Computed values

Q: What does HSEsol give for F on O's site next to Y on Hf's site in monoclinic HfO2 (P21/c) (in its lowest form at each charge) (remark: the supercell may bias an open shell's anisotropy; not checked against measurements)?
A: The lowest principal value of the defect elastic dipole, q = -1, Fermi energy at the valence-band maximum (expansion positive) is 8.4 eV, the middle of the three eigenvalues of the elastic dipole P, charge state q = -1, Fermi level pinned at the VBM, P > 0 for expansion is 10.3 eV and the P$_{max}$(q = -1, E$_{F}$ = E$_{VBM}$), largest eigenvalue of the elastic dipole tensor (positive = expansion) is 15.8 eV.

Q: What does HSE06 hybrid DFT give for the (V$_\text{P}$–Sn$_\text{In}$) defect complex in InP (lowest-energy configuration for each charge state)?
A: The lowest principal value of the force dipole tensor at defect charge q = 0 (positive when it dilates the crystal) is -13.2 eV, the P$_{2}$ (q = 0), elastic dipole tensor eigenvalue with P$_{1}$ ≤ P$_{2}$ ≤ P$_{3}$ (positive for expansion) is -5.8 eV and the highest principal component of the elastic dipole tensor, P$_{max}$ (charge state 0, positive for expansion of the host) is 1.7 eV.

Q: What does GGA-PBEsol give for Be on La's site next to a vacancy of La in hexagonal La2O3 (P-3m1) (in the lowest form on its migration path) (remark: the pair may not be bound; a rival form or path lies close; not checked against measurements)?
A: The lowest principal value of the defect elastic dipole, q = -4, Fermi energy at the valence-band maximum (expansion positive) is -7.1 eV, the middle of the three eigenvalues of the elastic dipole P, charge state q = -4, Fermi level pinned at the VBM, P > 0 for expansion is 3.6 eV and the P$_{max}$(q = -4, E$_{F}$ = E$_{VBM}$), largest eigenvalue of the elastic dipole tensor (positive = expansion) is 3.9 eV.

Task: estimate the DD-r2SCAN result for the point defect V$_\text{Zn}$ in ZnTe (lowest-energy configuration for each charge state) (remark: not checked against measurements).
Answer: lowest principal value of the defect elastic dipole, q = -1, Fermi energy at the valence-band maximum (expansion positive) -8.4 eV, middle of the three eigenvalues of the elastic dipole P, charge state q = -1, Fermi level pinned at the VBM, P > 0 for expansion -3.3 eV and P$_{max}$(q = -1, E$_{F}$ = E$_{VBM}$), largest eigenvalue of the elastic dipole tensor (positive = expansion) -3.3 eV